Computed values

* nitrided SiO2 on the (11-20) face of 4H-SiC, Si atom (bonded to 4 O at 1.60 to 1.64 Å; 5.2 Å from the defect's centre; 3.5 Å into the amorphous SiO2 from the interface) at interstitial H (charge +1; at the interface) in a stack: r²SCAN ΔSCF on HSE06 geometries (remark: atoms' shifts narrowly missed their lab check; one small model of the interface; the frozen core made Si's shifts 12% too large in test molecules; includes this model's interface dipole) Si 2p CLS vs. the mean BE inside defect-free 4H-SiC 3.31 eV
* SiO2/Si(001) interface, Si atom (bonded to 4 O at 1.60 to 1.63 Å; bonded to the added O; 3.1 Å into the amorphous SiO2 from the interface) at a Si dangling bond (backed by three O) with added OH (charge 0; 2.6 Å into the amorphous SiO2 from the interface) in a stack: r²SCAN ΔSCF on HSE06 geometries (remark: atoms' shifts narrowly missed their lab check; one small model of the interface; the frozen core made Si's shifts 12% too large in test molecules) Si 2p core-level shift relative to the same atom in the defect-free structure 0.52 eV